GGA-PBEsol predicts that Fr2PdF5 (P4/mmm) has a V/N of 23 Å³/atom.
PET-OMat-S+D3(BJ) (machine-learned potential) gives HfGeSeTe3 (Cmc21) a bulk modulus B of 37 GPa.